Within r²SCAN+rVV10, the reaction Si-O + HF → Si-F + H-O of one molecule with one Si-O bond in ordinary-density a-SiO2 constructed with a bond-switching algorithm (scission of a representative 1.63 Å bond, with 4 O around the attacked silicon and 2 Si subtending 130° at the leaving oxygen) (remark: this method missed its lab check on reaction energies; the glass is a bond-switching model) is found to have an energy of reaction from the separated gas molecule and glass, negative when energetically favored of -0.15 eV.
CCCC* → 2 C2* on Mo(321) was studied in r²SCAN+rVV10//rev-vdW-DF2 (remark: not checked against measurements), where its ΔE_rxn (species adsorbed separately) equals -1.17 eV.
CH3CH(CH3)OH(a) → CH3CH(CH3)O(a) + H(a) on the Ir(111) facet was studied in RPBE//rev-vdW-DF2 (remark: not checked against measurements), where its ΔE_rxn (species adsorbed separately) equals 0.33 eV.
The reaction O-H* + HBpin → O-B(pin)* + H2 (HBpin = pinacolborane) on amorphous Al2O3 surface bearing 7.2 OH groups per nm² (cell footprint 1.11 nm²) was studied in ωB97M-V//r²SCAN+rVV10 (remark: not checked against measurements; one patch of a glass that a learned potential made; other bonds change too; the slab has a lower form), where its reaction energy with the products still adsorbed, referenced to the separated reactants equals -1.78 eV, its E(separated products) − E(separated reactants) equals -1.67 eV and its product desorption energy equals 0.11 eV.
Within rev-vdW-DF2//r²SCAN+rVV10, the reaction RuCp2 → Ru(C5H5)* + C5H5* (RuCp2 = bis(cyclopentadienyl)ruthenium) on amorphous HfO2 surface bearing 6.7 OH groups per nm² (cell footprint 1.19 nm²) (remark: not checked against measurements; one patch of a glass that a learned potential made) is found to have a reaction energy with the products still adsorbed, referenced to the separated reactants of 1.22 eV.
The reaction Mg(C5H5)2(g) + H* → MgC5H5* + C5H6(g) (exchange with a surface group; the molecule's C atom bonds to the surface group's H atom, and the rest of the molecule stays on the surface) at a surface N adatom on H-terminated Al0.25Ga0.75N(0001)-(2×2) with N adatoms (cell cross-section 1.04 nm² parallel to the surface) was studied in RPBE//r²SCAN+rVV10 (remark: not checked against measurements; one random arrangement of the alloy), where its E(separated products) − E(separated reactants) equals 0.67 eV, its E_rxn with the gaseous product still adsorbed, relative to the separated reactants equals 1.20 eV and its E_des of the gaseous product equals -0.53 eV.
bond scission in MoO2(NH)Br2* to give MoO2Br2* and NH* on a β-Mo2N(001) slab terminated by Mo and N atoms was studied in r²SCAN+rVV10//rev-vdW-DF2 (remark: this method puts whole depositions too far uphill), where its ΔE_rxn (species adsorbed separately) equals -1.38 eV.
the H-elimination step cyclo[CH2CH2CH2CH2CH]* → cyclo[CH2CH2CH2CHCH]* + H* on an Al3Sc(111) slab with Al/Sc termination was studied in rev-vdW-DF2 (remark: not checked against measurements), where its ΔE_rxn (species adsorbed separately) equals -0.01 eV.
The reaction O-H* + Ru(tmm)(CO)3 → O-Ru(CO)3(tmm·H)* (Ru(tmm)(CO)3 = tricarbonyl(trimethylenemethane)ruthenium) on wz-CoO(0001) with 5.7 bridging OH nm⁻², as a model of the native oxide on cobalt (cell footprint 1.40 nm²) was studied in HSE06-D3(BJ)//r²SCAN+rVV10 (remark: not checked against measurements), where its reaction energy with the products still adsorbed, referenced to the separated reactants equals -0.24 eV.
CH3CH2CH2_ad → CH3CH2CH_ad + H_ad on δ-Ni2Si (100) (Ni-terminated, axes b < a < c) was studied in r²SCAN+rVV10//rev-vdW-DF2 (remark: not checked against measurements), where its ΔE_rxn (species adsorbed separately) equals 0.37 eV.
Within r²SCAN+rVV10//rev-vdW-DF2, the reaction Ru(CF3C(O)CC(CF3)O)(hfac)* → Ru(hfac)* + CF3C(O)CC(CF3)O* on Ru(0001) (hfac: hexafluoroacetylacetonate) (remark: this method puts whole depositions too far uphill) is found to have a ΔE_rxn (species adsorbed separately) of 0.21 eV.
Within optB88-vdW//rev-vdW-DF2, CH3C* dissociation into CH3* and C* on the Al/Ir-terminated IrAl(110) surface (remark: not checked against measurements) is found to have a ΔE_rxn (species adsorbed separately) of 1.12 eV.
Within optB88-vdW//rev-vdW-DF2, the reaction CCHCHC* → 2 CHC* on Si-terminated NbSi2(10-12) (remark: not checked against measurements) is found to have a ΔE_rxn (species adsorbed separately) of -0.03 eV.
Within r²SCAN+rVV10, the reaction C6H13S* → C6H12 + SH* at a full inhibitor layer of hexanethiol (bound by HexSH → C6H13S* + ½ H2; 6.1 per nm²) on clean (111) surface of copper (cell footprint 1.48 nm²) (remark: this method missed its lab check on layers' densities and losses) is found to have a ΔEr (gaseous product desorbed) of 1.81 eV.
the reaction Mo((CH3)3CN)2(N(CH3)2)2* → Mo((CH3)3CN)2(CH3NCH2)(N(CH3)2)* + H* on Si-terminated hexagonal MoSi2(10-11) was studied in r²SCAN+rVV10//rev-vdW-DF2 (remark: this method puts whole depositions too far uphill), where its ΔE_rxn (species adsorbed separately) equals -0.65 eV.
CH2OH(a) → HCHO(a) + H(a) on the Rh(211) facet was studied in RPBE//rev-vdW-DF2 (remark: not checked against measurements), where its ΔE_rxn (species adsorbed separately) equals -0.24 eV.
Within optB88-vdW//rev-vdW-DF2, the reaction Al(dmap)* → Al* + dmap* on Al/Ni-terminated NiAl(110) (dmap: 1-dimethylamino-2-propoxide) (remark: this method puts whole depositions too far uphill) is found to have a ΔE_rxn (species adsorbed separately) of 1.16 eV.
Within RPBE//rev-vdW-DF2, the breakup of surface-bound Ti(CH3CH(CH2)CH3)I3 into TiI3 and CH3CH(CH2)CH3 adsorbates on aluminum-terminated gamma-TiAl(110) (remark: this method puts whole depositions too far uphill) is found to have a ΔE_rxn (species adsorbed separately) of -0.33 eV.
Within rev-vdW-DF2, the reaction Ti(CH3CH(CH3)O)4* → Ti(CH3CH(CH3)O)3* + CH3CH(CH3)O* on Si-terminated C49-TiSi2(021) (axes a < c < b) (remark: this method puts whole depositions too far uphill) is found to have a ΔE_rxn (species adsorbed separately) of -0.75 eV.
the reaction (EtCp)* → cyclo[C(CHCH3)CHCHCHCH]* + H* on Si-terminated NiSi2(111) was studied in rev-vdW-DF2 (remark: not checked against measurements), where its ΔE_rxn (species adsorbed separately) equals -0.36 eV.
Within optB88-vdW//rev-vdW-DF2, SiN(CH3)2* + H* → HN(CH3)2* + Si* on Mo3Si (110), Si-terminated surface (remark: not checked against measurements) is found to have a ΔE_rxn (species adsorbed separately) of -0.36 eV.
the reaction RhF6* + Si* → RhF5* + SiF* on Si-terminated MnP-type RhSi(011) (axes b < a < c) was studied in r²SCAN+rVV10//rev-vdW-DF2 (remark: this method puts whole depositions too far uphill), where its ΔE_rxn (species adsorbed separately) equals -2.67 eV.
the dissociation of adsorbed CH2CHCH into adsorbed CHCHCH and H on the N/Ti-terminated TiN(100) surface was studied in optB88-vdW//rev-vdW-DF2 (remark: not checked against measurements), where its ΔE_rxn (species adsorbed separately) equals 0.94 eV.
Within r²SCAN on r²SCAN+rVV10 geometries, the reaction Zr-O + H2 → Zr-H + H-O of one molecule with one Zr-O bond in ZrO2 (amorphous) (single site chosen for a low-energy product: bond length 2.16 Å, Zr under attack bound to 6 O, departing O bound to 3 Zr with angles of 101° and 102° to that bond) (remark: the same calculation in r2SCAN+rVV10 missed its lab check on reaction energies; a learned potential made the glass; other bonds change too; the search is unsure in glasses with a metal; the attacked bond doesn't fully break; includes a lasting rearrangement of the glass) is found to have an energy of reaction from the separated gas molecule and glass, negative when energetically favored of 0.52 eV.
The reaction Si-N + H2 → Si-H + H-N of one molecule with one Si-N bond in amorphous SiOCN with 11% H (modelled as Si40O40N18C10H14) (at one 1.73 Å bond picked as typical, with the attacked Si bonded to 2 O, 1 N and 1 C, and the leaving N to 3 Si at angles of 116° and 118° to the bond) was studied in PBE0-D3(BJ) on r²SCAN+rVV10 geometries (remark: the same calculation in r2SCAN+rVV10 missed its lab check on reaction energies; the glass is a bond-switching model; the attacked bond doesn't fully break), where its energy of reaction from the separated gas molecule and glass, negative when energetically favored equals 1.59 eV.
Within r²SCAN+rVV10, the reaction Si-C + H2O → Si-OH + H-C of one molecule with one Si-C bond in a-SiCN:H (21 at.% H, Si46N32C26H28) (at one 1.92 Å bond picked as typical, with the attacked Si bonded to 1 H, 1 N and 2 C, and the leaving C to 4 Si at angles of 97°, 111° and 119° to the bond) (remark: this method missed its lab check on reaction energies; the glass is a bond-switching model; this glass's gap and easiest reactions may be those of defects) is found to have an energy of reaction from the separated gas molecule and glass, negative when energetically favored of -0.66 eV.
The reaction H(g) + NH2* → NH* + H2(g) (abstraction by a radical) at a surface C atom at a step's edge on H-covered 4H-SiC(0001) with bilayer steps, apart from the reacting sites (H bonded to a neighbouring C, A = 2.62 nm² per cell) was studied in RPBE//r²SCAN+rVV10 (remark: not checked against measurements), where its E(separated products) − E(separated reactants) equals -0.74 eV.
The reaction RuCpEt(CO)2 → Ru(C5H5)Et(CO)* + CO (RuCpEt(CO)2 = dicarbonyl(cyclopentadienyl)(ethyl)ruthenium) on AlN(0001), with NH2 on three in four of the top Al atoms and NH3 on the rest (1.00 nm² cell) was studied in r²SCAN+rVV10 (remark: not checked against measurements; the polar slab has an unscreened field), where its reaction energy with the products still adsorbed, referenced to the separated reactants equals 1.09 eV, its E(separated products) − E(separated reactants) equals 1.28 eV and its product desorption energy equals 0.19 eV.
Within RPBE//rev-vdW-DF2, the reaction RuO* → Ru* + O* on Al-terminated RuAl(100) (remark: this method puts whole depositions too far uphill) is found to have a ΔE_rxn (species adsorbed separately) of -0.57 eV.
The reaction 2 N (adatoms) → N2(g) (desorption of a group V dimer) at two adatoms in neighbouring hollows (bare N and bare N) on clean InN(0001) with N adatoms (not counting the cost of moving one adatom there from the 2×2 pattern, 1.30 nm² cell) was studied in HSE06-D3(BJ)//r²SCAN+rVV10 (remark: not checked against measurements), where its net reaction energy to the desorbed, separated products equals -2.77 eV, its ΔE_rxn (adsorbed products, before desorption) equals -3.00 eV and its E_des of the gaseous product equals 0.23 eV.
The etch step (*Si)2(*SiH)SiCl + HCl(g) → (*Si)2SiCl2 + *SiH2 (HCl breaking the Si-Si dimer bond) on Si(100)-(2×1) surface with every surface dimer terminated by one H per atom (simulation cell with a 1.18 nm² cross-section parallel to the surface) was studied in rev-vdW-DF2//r²SCAN+rVV10 (remark: not checked against measurements), where its ΔE_rxn (separated reactants → product) equals -0.69 eV.
the reaction acac* + HI* → Hacac* + I* on Co(0001) (Hacac: acetylacetone (enol), acac: acetylacetonate) was studied in RPBE//rev-vdW-DF2 (remark: not checked against measurements), where its ΔE_rxn (species adsorbed separately) equals -1.39 eV.